La on Zr's site in ZrSiO4 (I41/amd) (net spin 2 μB at charge +1 and 1 μB at charge 0) was studied in DD-r²SCAN (remark: from an extrapolated curve; such values missed their lab check), where its relaxation energy (charge +1, from the geometry of charge 0) equals 1.13 eV and its Huang Rhys factor (charge +1, from the geometry of charge 0) equals 25. Within HISS, the F-S pair (F$_{O}$–S$_{O}$) in α-quartz SiO$_2$ (P3$_2$21, No. 154) (total spin moment of 1 μB in the 0 charge state and 0 μB in the -1 charge state, with a metastable structure in the -1 charge state) (remark: one charge is never the lowest (negative U); such values missed their lab check) is found to have a relaxation energy (charge 0, from the geometry of charge -1) of 2.82 eV and a relaxation energy (charge -1, from the geometry of charge 0) of 1.78 eV. Pd substituting for Ti in tetragonal SrTiO$_3$ (I4/mcm, No. 140) (total magnetic moment 1 μB for q = -1 and 2 μB for q = -2) was studied in HISS (remark: depends on the cell's size; may include a distortion of the host itself; such values missed their lab check), where its relaxation energy (charge -1, from the geometry of charge -2) equals 1.32 eV, its Huang Rhys factor (charge -1, from the geometry of charge -2) equals 31, its effective phonon energy (charge -1, along the -1/-2 configuration coordinate) equals 36 meV, its relaxation energy (charge -2, from the geometry of charge -1) equals 1.39 eV, its Huang Rhys factor (charge -2, from the geometry of charge -1) equals 32 and its effective phonon energy (charge -2, along the -1/-2 configuration coordinate) equals 37 meV. Within r2SCAN, N substituting for O in rutile GeO$_2$ (P4$_2$/mnm, No. 136) (total spin moment of 1 μB in the +2 charge state and 0 μB in the +1 charge state, with a metastable structure in the +2 charge state) (remark: one charge is never the lowest (negative U); one charge would lose its carrier to a band; from an extrapolated curve; such values missed their lab check) is found to have a relaxation energy (charge +2, from the geometry of charge +1) of 1.26 eV and a Huang Rhys factor (charge +2, from the geometry of charge +1) of 30.